Calculations on Pd on Zr's site in HfZrO4 (space group P-1) (an ordered alloy) with HSE06 (remark: a further charge may be stable) yield a highest stable charge q of 0.00 e and a minimum stable charge q_min of -4 e. Calculations on adsorption of CO on GaAs(100)-(2×2) with As–As dimers, each bonded to one H (not dissociated, surface concentration 0.78E14 cm-2) with ωB97M-V//r²SCAN+rVV10 (remark: not checked against measurements) yield an Ead (negative values indicate attraction to the surface) of -0.21 eV. With r2SCAN, we obtain for a Hf atom (bonded to 5 O at 1.98 to 2.24 Å and 2 Pt at 3.03 to 3.06 Å; 3.6 Å from the defect's centre; 3.0 Å into the monoclinic HfO2(010) from the electrode's outer plane) at C on O's site (1.3 Å outside the electrode's outer plane) in a stack of monoclinic HfO2(010) sandwiched between Pt(111) electrodes (remark: one small model of the interface; atoms move off their sites) a q_Bader(Hf) in the ground state of 2.57 e and a number of electrons gained by the core-ionized atom in bands within ~1 eV of EF of 0.18. Calculations on the reaction N-SiH2Me* + NH3 → N-SiHMe(NH2)* + H2 (co-reactant's ligand exchange; following N-H* + SiH3Me → N-SiH2Me* + H2; the grafted Si is bonded to one NH of the surface) on β-Si3N4(0001) functionalized with 6.0 NH2 and 6.0 NH per square nanometer (in-plane supercell area of 1.50 nm²) with transition-state theory on HSE06-D3(BJ)//r²SCAN+rVV10 with a CCSD(T) cluster correction (remark: r2SCAN+rVV10 missed its lab check on barriers) yield a log10 of the pseudo-first-order rate constant (s⁻¹) for reaction of a free site with the gas at 1 Torr and 100 °C of -18.5, a log10 of the pseudo-first-order rate constant (s⁻¹) for reaction of a free site with the gas at 1 Torr and 200 °C of -14.3, a log10 of the pseudo-first-order rate constant (s⁻¹) for reaction of a free site with the gas at 1 Torr and 300 °C of -11.6, a log10 of the pseudo-first-order rate constant (s⁻¹) for reaction of a free site with the gas at 1 Torr and 400 °C of -9.6, a log10 of the first-order rate constant in s⁻¹ for barrier crossing from the adsorbed state at 100 °C of -11.5 and a log10 of the first-order rate constant in s⁻¹ for barrier crossing from the adsorbed state at 200 °C of -6.6. Calculations on a Rh_{Nb} center in ferroelectric lithium metaniobate (space group #161) with DD-RSH-CAM (remark: a further charge may be stable; a lower state may be missing) yield a minimum stable charge q_min of -3 e. With PBEsol on r²SCAN geometries, we obtain for an Os_{N} center in zirconium(III) nitride (space group #225) (remark: not checked against measurements) a solution energy of Os relative to bulk Os and N2 of 8.39 eV. With CCSD(T)//PBE0-D3(BJ), we obtain for the gas-phase reaction Hf(NMe2)3(OAc) → Hf(NMe2)3 + OAc (remark: not checked against measurements; the program warned about an electronic state) a bond strength as the dissociation enthalpy at T = 298 K of 577.9 kJ mol⁻¹. With r²SCAN+rVV10, we obtain for the etch step (*Ge)2GeF2 + H2O(g) → (*Ge)GeF2(OH) + *GeH (H2O breaking the Ge-Ge back bond; once the site has reacted with 1 F2) on (2×1) Ge(100) with one fluorine atom chemisorbed on each atom of the surface dimers (simulation cell of 1.28 nm²) a Δμ⊥ per cell (initial surface → TS, outward positive) of 0.14 e Å, a partial atomic charge (Hirshfeld) of the reacting O in the transition structure of -0.19 e, a partial atomic charge (Hirshfeld) of the reacting H in the transition structure of 0.02 e and a Δμ⊥ per cell (initial surface → adsorbed products, outward positive) of 0.07 e Å. Calculations on an O atom (bonded to 3 Ga at 1.85 to 2.06 Å) in amorphous gallium-zinc oxide (5:1 Ga:Zn) (no defects, quench #4) with r²SCAN with semicore states (remark: such values missed their lab check; a learned potential made the glass) yield a ¹⁷O NMR quadrupolar coupling parameter C_Q of 5.32 MHz. Calculations on gaseous SnH(OH)2 (name: hydridodihydroxotin) with G0W0@ωB97X-D3(BJ)//ωB97X-D3(BJ) (remark: not checked against measurements) yield a BE of occupied level 7 (levels counted from the highest, degeneracies grouped) of 12.4 eV, a BE of occupied level 8 (levels counted from the highest, degeneracies grouped) of 12.9 eV, a BE of occupied level 9 (levels counted from the highest, degeneracies grouped) of 14.1 eV, a BE of occupied level 10 (levels counted from the highest, degeneracies grouped) of 14.6 eV, a BE of occupied level 11 (levels counted from the highest, degeneracies grouped) of 16.3 eV and a BE of occupied level 12 (levels counted from the highest, degeneracies grouped) of 17.5 eV. Calculations on V_O near the SiO2/Ge(001) interface (5.3 Å deep in the a-SiO2 layer measured from interface 2, bonded to 2 Si) with HISS (remark: one site in one model; the same calculation in HSE06 missed its lab check) yield an effective Hubbard correlation energy U of the defect at charge +1 of -2.33 eV. With harmonic transition-state theory on r²SCAN+rVV10//rev-vdW-DF2, we obtain for the reaction Rh(hfac)* + O* → Rh* + CF3C(O)2CHC(CF3)O* on Rh(100) (hfac: hexafluoroacetylacetonate) (remark: the same calculation in rev-vdW-DF2 missed its lab check on barriers; the saddle is only one stage's, and another may be higher; the barrier may be too low, as DFT didn't follow the whole path; the barrier may be far too high, as the path may not begin at the reactant's lowest pose; DFT didn't follow the whole path) a lg(k_rev/s⁻¹) at 300 °C, site-normalised, unit coverages of 5.2. Calculations on a Hf_{Ni} center in trinickel silicide (space group #221) (chemical potentials bounded by the elemental phases or spontaneous vacancy formation, competing compounds not considered) with PBEsol on r²SCAN geometries (remark: not checked against measurements) yield a heat of solution of bulk hafnium at the Ni-rich limit of 0.81 eV and a heat of solution of bulk hafnium at the Si-rich limit of 0.10 eV. With r2SCAN, we obtain for the (100) face of titanium monosilicide (space group #62) (FeB type, b < c < a, 19.5 Å slab, stepped surface in a 4.99 × 7.26 Å cell, on one of the slab's two faces, Ti atom 1.88 Å below the outermost atom) (remark: r2SCAN probably overstates the clean faces' magnetism) a q_Bader of 1.21 e, a nearest Ti–Si separation of 2.491 Å and an atomic moment μat of 0.16 Bohr magnetons. Calculations on an additional tin atom in the amorphous In2O3 matrix (charge q = +4, average of all cells) with r2SCAN (remark: a learned potential made the glass) yield a Bader charge of Sn at the start of migration of 2.52 e, a total magnetization at the starting point of the migration path of 0.0 Bohr magnetons, a nearest-neighbor distance of Sn in the initial state of migration of 2.01 Å and a lattice strain energy of the amorphous network before the migration jump of 7.29 eV. With LAK on r²SCAN geometries, we obtain for an O atom (bonded to 1 In and 2 Ga at 1.98 to 2.08 Å) in amorphous indium-gallium oxide (1:5 In:Ga) (no defects, quench #7) (remark: such values missed their lab check; a learned potential made the glass) a ¹⁷O NMR quadrupolar coupling parameter C_Q of -3.87 MHz. Calculations on a Rh_{i} center in titanium carbosilicide (space group #194) with r2SCAN yield a partial charge on rhodium from Bader analysis of -1.54 e, a Rh magnetic moment of 0 Bohr magnetons, an Ω_rel of 12.6 Å^3, a nearest Rh–Si separation of 2.28 Å and a nearest Rh–Ti separation of 2.49 Å. Calculations on a Zn atom (bonded to 4 O; 3.97 Å from the defect) at an O vacancy (charge 0; the missing O was bonded to 4 In; nearest metals In at 1.8 Å, In at 1.9 Å, In at 1.9 Å, In at 3.6 Å and In at 3.7 Å) in amorphous In-Ga-Zn-O (In:Ga:Zn = 5:1:3) with LAK on r²SCAN geometries (remark: such values missed their lab check; a learned potential made the glass) yield a QCC C_Q for Zn-67 of 15.4 MHz. Calculations on Cu substituting for Sc at the Al3Sc(111)/N-terminated WC-type TaN(0001) coincidence interface (A = 0.87 nm² per solute, coincidence lattice of 1:4 surface meshes, azimuthal rotation 0°, TaN strained by -1.6% and -1.6%) with RPBE (remark: the same calculation in r2SCAN missed its lab check; an idealized interface, with no sites tried inside the TaN; the conductor would break within itself first; the fracture surfaces are metastable) yield a ΔW_sep per solute atom (Rice-Wang), solute on the Al3Sc fracture surface, negative for embrittlement of 0.01 eV. With detailed balance with unit sticking on rev-vdW-DF2, we obtain for SiHBr3 on the Si-terminated ZrSi2(021) surface (axes c < a < b) (remark: this method missed its lab check on binding energies) a log10 of the thermal desorption rate constant k_des in s⁻¹ at 200 °C of 11.9, a log10 of the thermal desorption rate constant k_des in s⁻¹ at 300 °C of 12.7 and a log10 of the thermal desorption rate constant k_des in s⁻¹ at 400 °C of 13.2. Calculations on a Sn_{La} center in hexagonal lanthanum sesquioxide (space group #164) (spin-polarized, total moment 1 μB at charge state 0 and 0 μB at charge state -1) with HSE06 + one-dimensional multiphonon theory (remark: one charge is never the lowest (negative U); other routes probably dominate; such values missed their lab check badly, and real capture can be far faster) yield an electron capture cross-section σn at 300 K via direct multiphonon emission, defect charge q = 0 before capture of 1.1e-22 cm², an electron capture cross-section σn at 150 K via direct multiphonon emission, defect charge q = 0 before capture of 1.7e-23 cm², an electron capture cross-section σn at 450 K via direct multiphonon emission, defect charge q = 0 before capture of 6.3e-22 cm², an electron trapping coefficient at 300 K via direct multiphonon emission, trap charge state 0 prior to capture of 1.3e-15 cm³/s and an apparent activation energy for thermally activated electron capture, from σn(T) near 300 K, capture at charge 0 of 0.10 eV. With harmonic transition-state theory on RPBE//rev-vdW-DF2, we obtain for the reaction NH3* + F* → NH2* + HF* on Al/Cu-terminated θ-CuAl2(101) a lg(k_rev/s⁻¹) at 300 °C, site-normalised, unit coverages of 10.9. Calculations on a Ga atom (neighbours O at 1.82, 1.83 and 1.88 Å; H at 1.63 Å; nearest metal Ga at 3.03 Å; 1.63 Å from the defect) at an O vacancy holding one H (charge -1; as H on metal; the missing O was bonded to 1 Ga and 2 Zn; nearest metals Ga at 1.7 Å, Zn at 2.0 Å, Zn at 2.3 Å, Zn at 2.8 Å and Ga at 3.6 Å) in amorphous Ga-Zn oxide (Ga:Zn = 1:1) with r2SCAN (remark: not checked against measurements; a learned potential made the glass; it may ionize in a larger cell; metals trap two of the electrons; without the cell's charged background, about 0.2 eV higher per unit of positive charge; with the core hole its sign may differ) yield an initial-state Ga 1s core-level binding energy shift relative to the Ga average in the defect-free film of 0.38 eV and a Ga 1s binding energy shift in the initial-state approximation, relative to the same atom without the defect of 0.63 eV. Calculations on SiH3 adsorbed on Si-terminated tetragonal WSi2(112) precovered with 7.2 Si per nm² (1.24 nm² cell) with RPBE//rev-vdW-DF2 (remark: the same calculation in rev-vdW-DF2 missed its lab check on clean surfaces; the surface itself rearranges) yield an E_f (vs. SiH4(g), H2(g)) of -0.33 eV. With HISS, we obtain for near-interface C_O plus H in an a-HfO2/a-InGaZnO4 stack (1.0 Å into the a-InGaZnO4 from interface 2) (remark: one site in one model; one charge is only metastable; the same calculation in HSE06 missed its lab check) a thermodynamic transition level ε(+1/0) relative to the valence band maximum of amorphous InGaZnO4 of 4.71 eV. Calculations on the W_{Hf}-Va_{O} associate in monoclinic hafnium(IV) oxide (space group #14) (O site type: 4 × Hf at mean 2.20 Å, spin polarization 2 μB at q = 0 and 3 μB at q = -1, metastable minimum used for q = -1) with HSE06 (remark: the host also self-traps holes; such values missed their lab check) yield an emission bandwidth at 0 K for hole capture by a center of charge -1 of 0.46 eV. Calculations on interstitial In diffusion in Ti2AlN (space group #194) with r2SCAN (remark: not checked against measurements) yield an activation energy for migration within the (001) plane of 0.93 eV, an upper limit on the migration energy for diffusion in all three dimensions of 12.26 eV and a solution energy at the highest saddle point, relative to bulk In of 3.45 eV. With RPBE//r²SCAN+rVV10, we obtain for the reaction Mg* + 2 F* + CF3COOH(g) → Mg vacancy + MgF(CF3COO)(g) + HF(g) at a top Mg atom (originally bonded to 5 F) on MgF2(110) (1.58 nm² cell) (remark: r2SCAN+rVV10 missed its lab check on which materials etch) an overall reaction energy per removed atom of 4.04 eV. Calculations on a freestanding 2.15-nm-diameter nanowire oriented along the [110] direction of iridium (space group #225) (69 atoms per unit cell) with RPBE on rescaled r²SCAN geometries (remark: this method missed its lab check on elements' work functions) yield a Φ of 5.21 eV. Calculations on the band of the antisymmetric deformation of SiH3 bonded to O (2 modes per cell) at the reacting site after the step O-H* + SiH3(NiPr2) → O-SiH3* + HNiPr2 on SiO2 (amorphous, surface OH: 4.1 nm⁻²) (in-plane cell area of 1.5 nm²) with r²SCAN+rVV10 (remark: not checked against measurements; one small patch, and a learned potential made the glass; the product may have lower forms) yield an infrared intensity per cell for polarization perpendicular to the surface of 42 km/mol. Calculations on a Pd_{Mg} center in magnesium monoxide (spin-polarized, total moment 1 μB at charge state -1 and 0 μB at charge state -2) with HISS (remark: such values missed their lab check) yield an E_abs for electron photoemission to the conduction band from q = -2 (vertical) of 2.60 eV and a vertical emission energy for radiative capture of a hole by the defect in charge state -2 of 5.21 eV. Calculations on an adlayer of MoCp on Si-terminated Mo5Si3(110) (in-plane cell area 1.01 nm²) with r²SCAN+rVV10//rev-vdW-DF2 (remark: not checked against measurements; a forced packing, past saturation; may be too high, as it was run without spin) yield a mean reaction energy per adsorbate for forming the adlayer from Mo(s), CH4(g) and H2(g), at 5.0 nm⁻² of 6.24 eV.